Calculated properties

With DFT (LDA), we obtain for V6ZnAu (Pm-3) a calculated band gap of 0.00 eV.